r2SCAN+SOC predicts that a (100)-oriented orthorhombic MgCd₂S₂Se surface [Imm2] (10.4 Å thick film) has an IP of 6.28 eV.
DFT (PBEsol) gives the (100) surface of Cd2SnGeAs4 [I-42m] (8.8 Å film) an IP of 4.84 eV.
DFT (PBEsol) gives a (010)-oriented monoclinic CdHgZn₃Te₅ surface [Cm] (8.8 Å thick film) an IP of 5.15 eV.
GAM predicts that the (010) surface of ScAgSnS3 [Cmcm] (13.7 Å film) has an IP of 5.10 eV.
HLE16 gives a (112̄0)-oriented trigonal CsRbZn₂P₂ surface [P3̄m1] (6.1 Å thick film) an IP of 4.03 eV.
DFT (PBEsol) predicts that a (010)-oriented monoclinic GeSi₅ surface [P2/c] (hydrogen-terminated film, 10.9 Å thick) (remark: doubtful: the cell's symmetry or starting geometry may have kept it from a lower structure) has an IP of 4.92 eV.
vdW-DF3-opt2 gives a (112̄0) slab of ScTlGeCl₆ (thickness t ≈ 10 Å (ordered-cell indices), I substitution at the outermost Cl sites) an IP of 6.70 eV.
HISS gives a (010)-oriented monoclinic Al₅NAs₄ surface [Cm] (7.7 Å thick film) an IP of 6.06 eV.
r2SCAN+rVV10 predicts that the (100) surface of FeSbSe [P21/c] (11.3 Å film) has an IP of 4.82 eV.
DFT (r2SCAN) gives a (110)-oriented orthorhombic Cd₂OSe surface [Cmc2₁] (10.8 Å thick film) (remark: doubtful: the cells may differ in a second way, such as a distortion that only some of them made, so their differences needn't come from the stated change) an IP of 5.76 eV.
MS-PBEl predicts that the (11-20) surface of BaMgBiH [P3m1] (7.2 Å film) has an IP of 4.11 eV.
hybrid DFT (HSE06) predicts that a (010)-oriented orthorhombic silver indium diselenide surface [Pna2₁] (17.1 Å thick film) has an IP of 6.11 eV.
DFT (r2SCAN) gives the (10-10) surface of K2UF6 [P-62m] (5.7 Å film) an IP of 3.34 eV.
DFT (r2SCAN) predicts that a substitutional nitrogen impurity at the oxygen site in a sheet of tellurium trioxide (substituted fraction x = 1/24) has an IP of 8.97 eV.
DFT (r2SCAN) predicts that a (010)-oriented monoclinic CsSnF₂Br surface [Cm] (10.7 Å thick film) has an IP of 5.81 eV.
DFT (PBEsol) gives a (010)-oriented monoclinic CuBiO₂ surface [C2/m] (9.0 Å thick film) an IP of 4.21 eV.
DFT (r2SCAN) predicts that an ultrathin sheet of 2H-tungsten telluride (2-layer) has an IP of 4.81 eV.
hybrid DFT (HSE06) predicts that the (111) surface of Tl2ReCl6 [Fm-3m] (22.5 Å film) (remark: not the ground state) has an IP of 6.81 eV.
hybrid DFT (HSE06) predicts that a (110)-oriented monoclinic LaBiO₂Se surface [P2₁/m] (10.3 Å thick film) has an IP of 5.55 eV.
WC gives a (010)-oriented monoclinic Ga₂Al₂NP₃ surface [Cm] (7.3 Å thick film) an IP of 5.57 eV.
DFT (PBEsol) predicts that the (010) surface of InGaS2 [P21/m] (5.5 Å film) has an IP of 5.10 eV.
HSE06+D3 gives a sheet of SnPt2O6 [C2/m] (2 layers) an IP of 8.30 eV.
DFT (r2SCAN) gives a (001)-oriented arsenopyrite-type FeAsSe surface (10.8 Å thick film) an IP of 5.14 eV.
r2SCAN+D3(BJ) predicts that an ultrathin sheet of monoclinic In₄Se₃S [Pm] (layer count 1) (remark: doubtful) has an IP of 6.28 eV.